Calculated properties

compound & system & method & remark & shortest bond from adsorbate Mo to surface Ge [angstrom] & shortest bond from adsorbate Cl to surface Ge [angstrom] & shortest bond from adsorbate O to surface Ge [angstrom] & largest Mo-O bond length change upon adsorption [angstrom] & largest Mo-Cl bond length change upon adsorption [angstrom] \\
\hline
MoO2Cl2 adsorbed on the clean adatom–rest-atom reconstructed Ge(111)-(2×2) surface & coverage 0.60 per nm², intact & r2SCAN+rVV10 & partly dissociated, with a bond stretched by over 18%; a bond of the surface opens & 2.59 & 2.49 & 1.96 & 0.395 & 0.193 \\